## silicon(IV) oxide (SiO₂) [P2₁, No. 4]
PBEsol results
remark: doubtful: it relaxed to a cell whose proportions differ from the given one's by over 8%
calculated bandgap energy: 5.5 eV
measured: SiO2 (phase not stated): band gap 9.0 eV (indirect)

## titanium disulphide (TiS₂) [P3̄m1, No. 164], two-dimensional (2D) nanosheet, 3 layers
PBE+D3(BJ) results
work function: 5.8 eV

## AuCu3, (111) film, about 11 Å thick
PBEsol results
cell length a: 5.249 Å
average distance from each atom to its closest neighbor: 2.584 Å
thickness between the outermost atoms: 8.634 Å

## (110)-oriented antifluorite disodium telluride surface, 10.4 Å film
HSE06@PBE results
CBM depth below vacuum: 2.4 eV

## Ca2 Ge2 Mg1 Pb1 [P4̄m2, No. 115]
PBE results
V/N: 28 Å3/atom

## (112̄0)-oriented wurtzite silver monobromide surface, 17.4 Å film
r2SCAN results
CBM depth below vacuum: 4.6 eV
measured: AgBr (Fm-3m): electron affinity 3.5 eV

## diarsenic tritelluride (As₂Te₃) [C2/m, No. 12]
PBE+D3(BJ) results
cell length a: 14.06 Å
cell length b: 4.035 Å
cell parameter along the c axis: 9.719 Å
measured: a = 14.4 Å (300 K, on the paper's own axes)

## Al3 Cu1 Ni1 [P3m1, No. 156]
EAM (force field) results
single-crystal elastic constant C44: 18.27 GPa
Hill-averaged Poisson ratio: 0.441
aggregate compressional wave velocity VP: 4.895 km/s
shear sound speed (polycrystalline): 1.589 km/s
Debye temperature derived from elastic moduli: 214.3 K

## Li3AgCl3Br [I4mm], (100) surface, 12.9 Å film
revPBE results
ionization potential: 5.7 eV

## Mo1 Te8 W2 Zr1 [Pm, No. 6]
PBE+D3(BJ) results
theoretical density: 8.724 g/cm³
average distance from each atom to its closest neighbor: 2.759 Å
cell length a: 6.507 Å
cell length b: 3.489 Å
cell parameter along the c axis: 13.24 Å
β angle of the conventional unit cell: 93.99 °

## Mo1 S2 Te2 W1 [P6̄m2, No. 187], neutral Te-on-W antisite (Te_W), 24-atom cell, from the pure elements
rVV10 results
ΔEf: 4.4 eV

## (101̄0)-oriented N1 Re2 surface [P6₃/mmc, No. 194], 5.0 Å film
PBE results
average DOS within approximately ±0.2 eV of the Fermi level: 0.570 states/eV per atom

## Al1 Ga10 In1 Se2 Te10, two-dimensional (2D) nanosheet
PBE results
alloy formation energy referenced to the corresponding InGa₅Te₅Se and AlGa₅Te₅Se sheets: 0.009 meV atom⁻¹

## scandium monophosphide (ScP) [P6₃/mmc, No. 194], (112̄0) surface, 9.2 Å film
PBEsol results
work function: 4.2 eV

## Ga2 In2 Se3 Te1 [P3m1, No. 156], substitutional P on the Se site (P_Se) (site 3 of 3), 16.7% P
PBE+D3(BJ) results
cell length a: 3.949 Å
cell parameter along the c axis: 16.14 Å
mean dopant–neighbour distance over the 3 closest atoms: 2.533 Å
volume change per atom: -3.101 %

## Br12 Li1 Na1 Nb2 [Pc, No. 7], two-dimensional (2D) nanosheet, 2 layers
PBE+D3(BJ) results
remark: doubtful
CBM depth below vacuum: 5.2 eV

## FeCo5 [P-6m2], (11-20) surface, 3.7 Å film
PBEsol results
remark: doubtful
spin polarization near the Fermi level: -67.95 %

## (100)-oriented Ge1 Ni1 Si1 Ti1 surface [Pmn2₁, No. 31], 5.8 Å film
MACE-MPA-0 (machine-learned potential) results
specific surface energy: 1.3 J m-2

## Hf1 Si8 Ti4 V2 Zr1 [Cmmm, No. 65]
PET-OMat-S (machine-learned potential) results
bulk modulus B0: 131 GPa

## Ba1 Mg1 N1 Na2 O8 P1 [P3, No. 143]
r²SCAN+rVV10 results
average electron effective mass: 0.62 m₀

## (010)-oriented Nb1 O5 V1 surface [Cm, No. 8], 9.3 Å film
PBE results
ionization potential: 6.8 eV

## TaNbN2 [Cmc21], (110) surface, 8.2 Å film
PBEsol results
work function: 3.1 eV

## S6 Sn2 Ti1 [C2/m, No. 12], two-dimensional (2D) nanosheet, 2 layers
r2SCAN results
ionization potential: 6.7 eV

## Br4 Nb2 S3 Se1 [Cm, No. 8]
PBE+D3(BJ) results
direction-averaged hole mass mh (harmonic mean): 1.855 m₀